Calculated properties

Crystal, Space group, Case, Theory, Result
HgBF4, #12, -, "r2SCAN, on the structure from HSE06, of the electrons alone, at long wavelengths", refractive index n (r2SCAN) 1.547; r2SCAN birefringence 0.233
PrPtAs, #194, -, "r2SCAN+rVV10, from the Fermi surface", average plasma frequency 2.44 eV
Cs3Sn2H4F7, #12, -, r2SCAN+rVV10, formation energy per atom -1.98 eV atom⁻¹
CaMg7B2, #156, -, DFT-r2SCAN, theoretical density 1.96 g/cm³; energy above the lowest-energy combination of other phases 99 meV per atom; cohesive energy Ec 2.68 eV atom⁻¹; N(EF) 0.36 per eV per atom
PbGe2S3, #14, -, r2SCAN+rVV10, theoretical min. direct gap 1.56 eV
InRhCl6, #149, -, rev-vdW-DF2, formation energy per atom -1.03 eV atom⁻¹
YAl4B, #191, -, DFT-r2SCAN, width of the energy window where the principal components of Re ε differ in sign 0.00 eV; chroma C* 4; L* colour parameter 82; color coordinate a* 4; CIE 1976 colour parameter b* 1; lowest plasma energy Ep over electric-field directions 4.43 eV
tin triphosphide, #166, -, linear response in r2SCAN, total EPC strength 0.35
Sn3Te2Br2, R-3m, -, DFT-HSE06, theoretical energy gap 0.99 eV
Mg2ScSbO6, R3, -, DFT-r2SCAN, theoretical density 4.71 g/cm³; energy above the lowest-energy combination of other phases -4 meV per atom; cohesive energy Ec 5.45 eV atom⁻¹
AcTeBr, #129, -, r2SCAN+rVV10, net magnetic moment μ 0.00 μB per atom
BaLuCuS3, #63, temperature: 300, Boltzmann equation in r2SCAN+rVV10, BTE-calculated mean phonon thermal conductivity κph at room temperature using the r²SCAN functional 3.65 W/(m·K); ratio of coherence conductivity κc to total lattice thermal conductivity κL at room temperature (BTE with the r2SCAN functional) 3 %
Ag2MgGeS4, #82, -, DFT-r2SCAN, theoretical EP at the smallest direct gap 1.67 eV; theoretical energy of the absorption threshold above the fundamental gap 0.19 eV
Sr3BiBr3, #221, -, DFT-HSE06, theoretical min. direct gap 2.18 eV
SrMg2MoN4, I-42m, gap: HSE06, "the Bethe-Salpeter equation (on r2SCAN's bands, from HSE06's gap)", first bright exciton energy (based on the HSE06 gap) 2.97 eV
lanthanum oxyfluoride, #215, -, DFT-HSE06, theoretical min. direct gap 6.49 eV
Ni2BeSi2, #164, -, DFT-r2SCAN, ρph(300 K) along the best-conducting direction (r2SCAN) 6.13 micro-ohm cm; resistivity anisotropy ρ_max/ρ_min (r2SCAN) 1.22; r2SCAN electron-phonon resistivity at 77 K in the Ziman approximation 0.51 micro-ohm cm; phonon-limited temperature coefficient of resistivity α (300 K) 0.43 % per K; Drude relaxation time at room temperature (r2SCAN) 24.7 fs; r2SCAN plasma frequency 5.33 eV
niobium dioxyfluoride, #51, -, DFT-r2SCAN, net magnetic moment μ 0.00 μB per atom
W2B7, P63/mmc, -, DFT-r2SCAN, cell volume per atom 8.5 Å³ per atom
ScAlC, #63, -, DFT-r2SCAN, transport spin polarisation Pt (negative for minority spin) 0.0 %
Ba3Pb6As4S15, R3m, -, r2SCAN+rVV10, lowest optical phonon frequency ω_opt(Γ) 25 1/cm; top of the phonon spectrum at Γ with the LO–TO correction applied 364 1/cm
Li3MgTaO5, Cm, -, "at 0 K, r2SCAN", maximum clamped Pockels coefficient r^S 6.82 pm/V; constant-strain EO figure of merit n³r in the most favorable direction 47.7 pm/V; max. n³r^S/ε (ε parallel to the field) 1.44 pm/V
LaAlH6, #166, "temperature: 600, doping: 21", a constant relaxation time in r2SCAN with spin-orbit coupling, thermoelectric power for 10²¹ electrons/cm³ at 600 K assuming a constant relaxation time -127 uV/K; thermopower at 600 K for hole doping of 10²¹ cm⁻³ within the constant scattering time approximation 130 uV/K
MgGa2N2, #166, -, DFT-r2SCAN, CBM effective mass 0.40 mₑ